Simulation summary

* SiO2 (C2/m), (130) surface, ending in O over Si: r2SCAN E − E_VBM of occupied surface states 1.84 eV, energy separation of unfilled surface states below the conduction-band bottom 0.59 eV, half the trace of the surface stress tensor (tensile positive) 0.6 N/m